Computed values

When the (11-20) surface of Si2CGe [R3m] (10.0 Å film) is calculated with PBE+rVV10L, the vacuum work function is 4.47 eV.